Calculated properties

Calculations on OH$_2$I$_3$Cl in P2$_1$, monoclinic (species: NH3) with r2SCAN+D4 yield an energy given off on taking up NH3 of 2.31 eV per molecule and a mass that the first step takes up as NH3 of 1.4 %.